Crystal & Space group & Case & Functional & Remark & Result \\
\hline
BPSG dielectric containing three boron and two phosphorus atoms per 14 silicon atoms (represented by Si$_{28}$B$_6$P$_4$O$_{75}$) & - & reaction Si-O + HCl → Si-Cl + H-O of one molecule with one Si-O bond, for one representative 1.6 Å Si–O bond, attacked Si coordinated by 4 O, leaving O by 2 Si, Si–O–Si angle 138° & rev-vdW-DF2 on r2SCAN+rVV10 geometries & the same calculation in r2SCAN+rVV10 missed its lab check on reaction energies; the glass is a bond-switching model; the attacked bond doesn't fully break & energy change on reaction, starting from the free gas and the gas-free glass (negative when favoured) 1.20 eV \\
MoN & Pnma & Cd on Mo's site, rich limits set by the pure elements or spontaneous vacancies, ignoring other compounds & optB86b-vdW on r2SCAN geometries & not checked against measurements; the perfect host can distort, which makes this less sure & Cd impurity formation energy in the Mo-rich limit, referenced to bulk Cd 3.33 eV; Cd impurity formation energy in the N-rich limit, referenced to bulk Cd 2.26 eV \\
oxygen interstitial near the heterointerface of an amorphous HfO$_2$ film on amorphous Al$_2$O$_3$ & - & z = 5.8 Å into a-HfO$_2$ (z = 0 at interface 1), bonding neighbors: q = +2, 3 Hf + 1 O, and q = -2, 4 Hf & HSE06 & one site in one model & spin-only total magnetic moment of the supercell, charge state 0 0.00 μ_B; distance from the O atom to its nearest bonded neighbour, O, charge state 0 1.446 angstrom; IAO atomic charge of O for the defect in charge state 0 -0.42 e \\
surface step SiHOC(CF$_3$)(CHC(CF$_3$)(O))* → SiOC(CF$_3$)(CHC(CF$_3$)(O))* + H* on the Rh(100) surface & - & - & r2SCAN+rVV10//rev-vdW-DF2 & the same calculation in rev-vdW-DF2 missed its lab check; further bonds break past the saddle & intrinsic activation energy of the surface step, from the adsorbed reactant 0.63 eV \\
amorphous oxide of In and Ga in the atomic ratio 1:1 & - & Ga atom (neighbours O at 1.83, 1.85 and 1.89 Å; H at 1.65 Å; nearest metal Ga at 3.19 Å; 1.64 Å from the defect) at an O vacancy holding one H (charge +1; as H on metal; the missing O was bonded to 1 In and 2 Ga; nearest metals Ga at 1.6 Å, In at 2.2 Å, Ga at 2.8 Å, In at 3.4 Å and Ga at 3.6 Å) & r2SCAN & such values missed their lab check; a learned potential made the glass; includes a lasting rearrangement of the glass & ⁷¹Ga C_Q 12.0 MHz; asymmetry parameter η of the electric field gradient tensor 0.28 \\
rock-salt PbSe & Fm-3m & interstitial Si, with the pure elements as reservoirs & r2SCAN+rVV10 with HSE06 band edges & a lower state may be missing; not checked against measurements & formation energy (E$_F$ = E$_g$/2) 1.88 eV; thermodynamically stable charge state at E$_F$ = E$_{VBM}$ + E$_g$/2 4 e \\
thermal ALD of Mo on Mo(111) from MoH2Cp2, then O3, then H2 & - & doses: 10 Pa for 2 s then 100 Pa for 10 s then 100 Pa for 10 s, with 5 s purges & a mean-field microkinetic model on optB88-vdW//rev-vdW-DF2 (worse than guessing on published processes) & this model missed its lab check; the precursor already loosens a ligand as it lands; the model has no sink for the precursor's carbon, so any that stays limits growth; saturation is unsure, as dense layers rebuild the surface; no growth of Mo, with solid MoO2 favoured; that may be false, as this functional puts deposition too far uphill & net per-cycle Mo growth at 100 °C 0.00 atoms/nm²; net per-cycle Mo growth at 200 °C 0.00 atoms/nm² \\
amorphous-phase In$_2$O$_3$ & - & O atom (neighbours In at 2.03 Å (which has 5 O), In at 2.05 Å (5 O), In at 2.09 Å (6 O)), quenched sample no. 5, free of defects, convolved with a 1 eV broadening function, energies calibrated on the observed peak of ZnO & r2SCAN with half a core hole & such values missed their lab check; a learned potential made the glass & O K-edge absorption onset at a cross section of 0.25 Mb 531.45 eV; centroid energy of the O K-edge absorption spectrum between 528 and 548 eV 538.59 eV; O K-edge XANES peak energy (peak 1 of 2) 533.4 eV; O K-edge photoabsorption peak location (no. 2 of 2) 538.4 eV \\
cubic BAs & - & point defect Ba$_{\mathrm{B}}$ & r2SCAN with HSE06 band edges & this method missed its lab check on levels & ZPL energy for hole capture by the -1 charge state 1.04 eV; relaxation energy for hole capture in charge state -1 0.15 eV; mean energy of the phonons coupled to hole capture by a centre of charge -1 37 meV; lower bound on the Huang–Rhys factor S for hole capture in charge state -1 4.1; classical nonradiative hole-trapping barrier (defect charge -1 before capture) 1.28 eV; photoluminescence linewidth at 300 K for recombination of a valence-band hole with the defect in charge state -1 0.23 eV \\
reaction Ir(Me-amd)(CO)2* → Ir(Me-amd)(CO)* + CO* on Ir(111) precovered with 15.5 Zn per nm² & - & 1.61 nm² cell, Me-amd: N,N'-dimethylacetamidinate & harmonic transition-state theory on RPBE//rev-vdW-DF2 & may be too fast, as any rise to the separated fragments isn't counted & log10 of the reaction probability per gas-surface collision at 300 °C -22.6 \\
SiH$_2$Cl$_2$(ads) → SiH$_2$Cl(ads) + Cl(ads) on iPr-dad-precovered (0.6 nm⁻²) Co/Si-terminated CoSi(100) & - & 1.56 nm² cell, iPr-dad: 1,4-diisopropyl-1,4-diazabutadiene & rev-vdW-DF2 & this method missed its lab check on clean surfaces' barriers; an adsorbed state may be short-lived; the barrier may be far too high, as the path may not begin at the reactant's lowest pose & intrinsic activation energy of the surface step, from the adsorbed reactant 0.48 eV \\
β-Si$_3$N$_4$ (0001) surface without adsorbates & - & N atom (bonded to 2 C and Si, and to Si of the surface; N-C 1.51 to 1.52 Å, N-Si 1.93 Å, N-surface Si 1.86 Å) of intact adsorbed SiH2(NEt2)2, surface coverage 0.67 nm⁻² & r2SCAN ΔSCF on r2SCAN+rVV10 geometries & its lab check passed, but had no case like this; the surface is metastable, as it has a lower form; partly dissociated, with a bond stretched by over 18%; at best metastable, as a reacted form is lower & N 1s core ionization energy (relative to the vacuum level of the surface with no adsorbate, calibrated using one experimental peak) 405.15 eV; N 1s relative binding energy (substrate line set to zero) 2.51 eV; N 1s XPS shift due to initial-state effects, measured from the substrate's own peak 2.33 eV; ΔBE_final(N 1s) vs. substrate peak 0.18 eV \\
the reaction SiI2N(CH3)2* → N(CH3)2* + SiI2* on Si/Ti-terminated C54-TiSi2(131) (axes a < b < c) & - & - & harmonic transition-state theory on r2SCAN+rVV10//rev-vdW-DF2 & the same calculation in rev-vdW-DF2 missed its lab check on barriers; an adsorbate has partly split; further bonds break past the saddle & log10 of the rate constant of the forward reaction in s⁻¹ at 200 °C 5.6; log10 of the rate constant of the forward reaction in s⁻¹ at 300 °C 7.1; log10 of the rate constant of the forward reaction in s⁻¹ at 400 °C 8.1 \\
transition state for the gas-phase ligand-exchange reaction HfI$_4$ + TiCl$_4$ → HfClI$_3$ + TiCl$_3$I & - & elementary reaction 1 of 2 in the spin-singlet route & ωB97X-D3(BJ) & - & Hf–I distance (bond broken in the reaction) 2.66 angstrom; Mayer bond order of the reaction's scissile Hf–I bond 1.19; Ti–Cl distance (bond broken in the reaction) 2.18 angstrom; Mayer bond order of the reaction's scissile Ti–Cl bond 1.05; distance between the Hf and Cl atoms that become bonded in the reaction 3.37 angstrom; Hf-Cl Mayer bond order (bond formed by the reaction) 0.11 \\
initially bare TiN(100), with N replaced by 3 F at 2.8 per nm² & - & recoil ejection of F from the surface, F atom 2.13 Å below the topmost atom, with 4 F-Ti bonds to the surface, 7.93 eV recoil along the outward surface normal, 0.71 nm² cell, 0 K, single trajectory & r2SCAN molecular dynamics & the fragment may still share charge with the slab where its flight was stopped & attractive force drawing F back to the surface after 6.05 fs 1.11 eV/Å; attractive force drawing F back to the surface after 12.34 fs 2.27 eV/Å; attractive force drawing F back to the surface after 17.98 fs 2.71 eV/Å; attractive force drawing F back to the surface after 25.53 fs 2.30 eV/Å; attractive force drawing F back to the surface after 34.14 fs 1.67 eV/Å; attractive force drawing F back to the surface after 43.79 fs 1.18 eV/Å \\
Ge(111) surface with each topmost Ge atom bonded to one H atom & - & etch step (*Ge)2Ge(OH)2 + H2O(g) → (*Ge)Ge(OH)3 + *GeH (H2O breaking the Ge-Ge back bond; once the site has reacted with 1 H2O), cell area 1.25 nm² & r2SCAN+rVV10 & not checked against measurements & binding energy of the reactant to the surface (negative if bound) -0.49 eV; reaction energy from separated reactants to product 0.20 eV \\
InGaZnO$_4$ (amorphous, quench rate = 3 K/ps) & - & O atom (bonded to 2 In and 1 Ga; 3.35 Å from the defect) at an O vacancy with one H 2.4 Å away (charge -1; as H on metal; the missing O was bonded to 2 Ga and 1 Zn; the metals nearest to the vacant site are Zn at 1.4 Å, Ga at 1.4 Å, Ga at 2.0 Å, Zn at 3.4 Å and Zn at 3.7 Å) & r2SCAN & not checked against measurements; a learned potential made the glass; it may ionize in a larger cell; metals trap two of the electrons, and in HSE06 such forms are almost never as stable as charge +1; without the cell's charged background, about 0.2 eV higher per unit of positive charge; with the core hole its sign may differ & O 1s XPS binding energy shift (initial-state approximation) referenced to the mean of all O sites in the defect-free film -0.08 eV; O 1s BE shift (initial state only, same atom, defective minus pristine) 0.05 eV \\
monoclinic ZrO$_2$ & - & N$_{\mathrm{O}}$-Sr$_{\mathrm{Zr}}$ associate, charge +2, spin 1/2, on the O site with 3 Zr at a mean 2.09 Å, about C1 symmetry, nucleus: Sr with 7 O at 2.28 to 3.05 Å, part of the defect, 3.39 Å from the atom with the most spin & HSE06 & the isotropic part lacks core polarization & ⁸⁷Sr A-tensor principal component with the smallest absolute value -0.18 MHz; ⁸⁷Sr principal hyperfine coupling constant of intermediate magnitude -0.19 MHz; ⁸⁷Sr A-tensor principal value A$_3$ (ordered by increasing magnitude) -0.65 MHz \\
AlN & - & point defect Co$_{\mathrm{i}}$, 1 × 10^20 defects per cm^3, each with charge +1 and 2 unpaired electrons, no phonon scattering by free carriers & r2SCAN + T-matrix and Boltzmann transport & this method missed its lab check on dopants that give free carriers; the defect's scattering is probably a little low; leaves out scattering by the defect's spin or reorientation & avg. phonon-defect relaxation rate 1/τ$_{def}$ (f = 2 THz) 0.76 ns⁻¹; avg. phonon-defect relaxation rate 1/τ$_{def}$ (f = 3 THz) 5.9 ns⁻¹; avg. phonon-defect relaxation rate 1/τ$_{def}$ (f = 4 THz) 72 ns⁻¹; avg. phonon-defect relaxation rate 1/τ$_{def}$ (f = 6 THz) 140 ns⁻¹; avg. phonon-defect relaxation rate 1/τ$_{def}$ (f = 8 THz) 110 ns⁻¹; avg. phonon-defect relaxation rate 1/τ$_{def}$ (f = 12 THz) 120 ns⁻¹ \\
hexagonal La$_2$O$_3$ & P-3m1 & point defect Si$_{\mathrm{La}}$, charge 0, spin 1/2, about Cs symmetry, nucleus: O with 4 La at 2.33 to 2.44 Å, 2.44 Å from the atom with the most spin, mean of 2 alike & r2SCAN on HSE06 geometries & this charge is never the stable one; probably depends on the cell's size & quadrupolar coupling constant χ of oxygen-17 0.94 MHz; Voronoi spin population of the atom 0.074 electrons \\
reaction Hf(NH3)(Cp)* → Hf(NH3)* + (Cp)* on Hf/N-terminated HfN(100) & - & - & rev-vdW-DF2 & this method puts whole depositions too far uphill & ΔE$_{rxn}$ (species adsorbed separately) 0.83 eV \\
amorphous oxide of In and Ga in the atomic ratio 1:2 & - & Ga atom (neighbours O at 1.80, 1.82, 1.90 and 1.99 Å; nearest metal Ga at 2.97 Å; 2.1 Å from the defect) at an O vacancy (charge +2; the missing O was bonded to 1 In and 2 Ga; nearest metals Ga at 2.1 Å, Ga at 2.2 Å, In at 2.9 Å, In at 3.3 Å and Ga at 3.4 Å) & HSE06 ΔSCF on r2SCAN geometries & not checked against measurements; a learned potential made the glass; without the cell's charged background, about 0.2 eV higher per unit of positive charge & Ga 2p core-level binding energy shift relative to the Ga average in the defect-free film 0.35 eV \\
Pt & Fm-3m & free-standing 0.68 nm thick (111) film, 3 atomic layers, with 7.5 F atoms/nm² adsorbed in an ordered layer on the top face & PBEsol & - & separation of atomic planes 1 and 2 from the top after relaxation 2.276 angstrom; separation of atomic planes 2 and 3 from the top after relaxation 2.299 angstrom \\
alpha-TeO2 & P41212 & Ir on Te's site & r2SCAN with HSE06 band edges & spin-orbit coupling matters here, and is left out; less sure for a partly filled d or f shell; the host's gap may be too narrow & trap level E$_t$ − E$_v$ (1-/3-) 2.75 eV; trap depth E$_c$ − E$_t$ (1-/3-) 1.42 eV \\